{"compound": "ferroelectric orthorhombic HfO2", "system": "aluminum substituting for hafnium (AlHf), charge 0, spin 1/2, about C1 symmetry, nucleus: O with 3 Hf at 2.01 to 2.22 Å, 2.67 Å from the atom with the most spin", "method": "DFT-HSE06", "remark": "a lower, rearranged state exists; the electron may be partly the host's own", "integrated p spin density inside the atomic PAW sphere [electrons]": 0.047}